Simulation summary

Crystal  Space group  System  Functional  Result  measured
Au  -  -  DFT-PBEsol  lattice parameter a 4.082 angstrom; mass per unit volume 19.24 g cm⁻³; mean nearest-neighbour distance 2.886 angstrom; mean interatomic distance between gold and its 12 nearest neighbouring atoms 2.886 angstrom  a = 4.079 Å (cubic, 300 K), density 19.32 g/cm³ (cast)
zinc-blende BP  F-43m  -1% uniaxial strain along [111]  PET-OMAD-S (machine-learned potential)  energy relative to the unstrained structure 1.342 meV/atom; uniaxial stress σ (positive in tension) -3.676 GPa  -